First-principles data

When Ti substituting for one Ir atom at a depth of 3.8 Å in Ir(100) is calculated with rev-vdW-DF2 (remark: the real surface reconstructs, unlike this one), the vertical position of Ti above the clean surface's outermost atoms is -3.79 Å, the deviation of the titanium atom from the regular lattice position is 0.02 Å, the distance from the titanium atom to its nearest iridium neighbor is 2.70 Å, the atoms-in-molecules (AIM) charge of titanium is 1.43 e and the maximum relaxation distance of any host atom is 0.03 Å.

When tricarbonyl(1,3-cyclohexadiene)ruthenium adsorbed on a full inhibitor layer of aniline (bound by aniline → C6H6N* + ½ H2; 1.9 per nm²), less one molecule per cell, on clean Ru(0001) (1.57 nm² cell) is calculated with transition-state theory on rev-vdW-DF2//r2SCAN+rVV10 (remark: not checked against measurements; with estimated vibrations), the activation energy for molecular desorption from the Arrhenius equation at 250 °C is 3.87 eV, the log10 of the rate constant for non-dissociative desorption in s⁻¹ at 150 °C is -25.2, the log10 of the rate constant for non-dissociative desorption in s⁻¹ at 250 °C is -16.3 and the log10 of the rate constant for non-dissociative desorption in s⁻¹ at 350 °C is -10.4.

We ran r2SCAN on O at the fcc Cu Σ13 (510)[001] symmetric tilt boundary (most stable interstitial site, one solute atom per 0.98 nm²) (remark: this method missed its lab check) and found that its solute trapping energy relative to an interstitial site in bulk Cu, negative if trapped is -1.34 eV.

When an O atom (neighbours Ga at 1.94 Å (which has 5 O), Ga at 1.99 Å (5 O), In at 2.24 Å (5 O), In at 2.30 Å (6 O); 1.74 Å from the defect) at an O vacancy (charge +2; the missing O was bonded to 3 Ga; nearest metals Ga at 1.7 Å, Ga at 2.1 Å, Ga at 2.7 Å, Ga at 2.7 Å and In at 3.3 Å) in melt-quenched amorphous InGaZnO4 (quench rate 3 K/ps) (1 eV broadening, energy scale calibrated to ZnO's measured peak) is calculated with LAK with a full core hole on r2SCAN geometries (remark: not checked against measurements; a learned potential made the glass; includes a lasting rearrangement of the glass), the cross section at the 1st of 2 maxima in the O K-edge NEXAFS spectrum is 1.22 Mb and the O K-edge absorption cross section at the 2nd of 2 peaks is 0.79 Mb.